Sr3Mg2Pd4 (#12) was studied in r²SCAN, where its intensity reflection coefficient at 450 nm equals 43 %, its intensity reflection coefficient at 550 nm equals 48 %, its intensity reflection coefficient at 633 nm equals 56 % and its intensity reflection coefficient at 650 nm equals 57 %.